| Formula | Case | Theory | Remark | Result |
|---|---|---|---|---|
| gaseous Ru(CO)4(py) | name: tetracarbonyl(pyridine)ruthenium | G0W0@ωB97X-D3(BJ)//ωB97X-D3(BJ) | not checked against measurements | ionization energy of occupied level 19, counted from the highest, degenerate levels grouped 18.5 eV; ionization energy of occupied level 20, counted from the highest, degenerate levels grouped 18.8 eV; ionization energy of occupied level 21, counted from the highest, degenerate levels grouped 21.5 eV; ionization energy of occupied level 22, counted from the highest, degenerate levels grouped 25.2 eV; ionization energy of occupied level 23, counted from the highest, degenerate levels grouped 26.2 eV; ionization energy of occupied level 24, counted from the highest, degenerate levels grouped 30.2 eV |
| gaseous Co(CO)(NO) | name: carbonyl(nitrosyl)cobalt | G0W0@ωB97X-D3(BJ)//ωB97X-D3(BJ) | not checked against measurements; spin-contaminated | ionization energy of occupied level 19, counted from the highest, degenerate levels grouped 22.2 eV; ionization energy of occupied level 20, counted from the highest, degenerate levels grouped 34.1 eV; ionization energy of occupied level 21, counted from the highest, degenerate levels grouped 35.3 eV |
| gaseous SiMe3(hfac) | name: (hexafluoroacetylacetonato)trimethylsilane | G0W0@ωB97X-D3(BJ)//ωB97X-D3(BJ) | - | ionization energy of occupied level 19, counted from the highest, degenerate levels grouped 17.3 eV; ionization energy of occupied level 20, counted from the highest, degenerate levels grouped 18.5 eV; ionization energy of occupied level 21, counted from the highest, degenerate levels grouped 19.8 eV |
| gaseous IrCp(NMe3) | name: (cyclopentadienyl)(trimethylamine)iridium | G0W0@ωB97X-D3(BJ)//ωB97X-D3(BJ) | not checked against measurements | ionization energy of occupied level 19, counted from the highest, degenerate levels grouped 17.4 eV; ionization energy of occupied level 20, counted from the highest, degenerate levels grouped 20.5 eV; ionization energy of occupied level 21, counted from the highest, degenerate levels grouped 21.9 eV; ionization energy of occupied level 22, counted from the highest, degenerate levels grouped 23.5 eV; ionization energy of occupied level 23, counted from the highest, degenerate levels grouped 26.3 eV; ionization energy of occupied level 24, counted from the highest, degenerate levels grouped 29.4 eV |
| gaseous Co(EtCp)(OH) | name: (ethylcyclopentadienyl)(hydroxo)cobalt | G0W0@ωB97X-D3(BJ)//ωB97X-D3(BJ) | not checked against measurements | ionization energy of occupied level 19, counted from the highest, degenerate levels grouped 13.5 eV; ionization energy of occupied level 20, counted from the highest, degenerate levels grouped 13.6 eV; ionization energy of occupied level 21, counted from the highest, degenerate levels grouped 13.8 eV; ionization energy of occupied level 22, counted from the highest, degenerate levels grouped 13.8 eV; ionization energy of occupied level 23, counted from the highest, degenerate levels grouped 13.9 eV; ionization energy of occupied level 24, counted from the highest, degenerate levels grouped 13.9 eV |
| gaseous Ti(NEtMe)2 | name: bis(ethylmethylamido)titanium | G0W0@ωB97X-D3(BJ)//ωB97X-D3(BJ) | not checked against measurements | ionization energy of occupied level 19, counted from the highest, degenerate levels grouped 21.3 eV; ionization energy of occupied level 20, counted from the highest, degenerate levels grouped 23.7 eV; ionization energy of occupied level 21, counted from the highest, degenerate levels grouped 26.8 eV |
| gaseous SiMe2(iBu) | name: isobutyldimethylsilicon | G0W0@ωB97X-D3(BJ)//ωB97X-D3(BJ) | not checked against measurements | ionization energy of occupied level 19, counted from the highest, degenerate levels grouped 22.7 eV; ionization energy of occupied level 20, counted from the highest, degenerate levels grouped 25.3 eV |
| gaseous InMe(dmae) | name: (2-dimethylaminoethoxo)(methyl)indium | G0W0@ωB97X-D3(BJ)//ωB97X-D3(BJ) | not checked against measurements | ionization energy of occupied level 19, counted from the highest, degenerate levels grouped 17.0 eV; ionization energy of occupied level 20, counted from the highest, degenerate levels grouped 19.3 eV; ionization energy of occupied level 21, counted from the highest, degenerate levels grouped 21.1 eV; ionization energy of occupied level 22, counted from the highest, degenerate levels grouped 21.2 eV; ionization energy of occupied level 23, counted from the highest, degenerate levels grouped 21.2 eV; ionization energy of occupied level 24, counted from the highest, degenerate levels grouped 23.2 eV |
| gaseous Fe(CO)4(PMe3) | name: tetracarbonyl(trimethylphosphine)iron | G0W0@ωB97X-D3(BJ)//ωB97X-D3(BJ) | not checked against measurements | ionization energy of occupied level 19, counted from the highest, degenerate levels grouped 25.1 eV; ionization energy of occupied level 20, counted from the highest, degenerate levels grouped 34.0 eV |
| gaseous Ru(allyl)2(CO) | name: bis(allyl)(carbonyl)ruthenium | G0W0@ωB97X-D3(BJ)//ωB97X-D3(BJ) | not checked against measurements | ionization energy of occupied level 19, counted from the highest, degenerate levels grouped 18.8 eV; ionization energy of occupied level 20, counted from the highest, degenerate levels grouped 21.7 eV; ionization energy of occupied level 21, counted from the highest, degenerate levels grouped 25.1 eV; ionization energy of occupied level 22, counted from the highest, degenerate levels grouped 33.7 eV |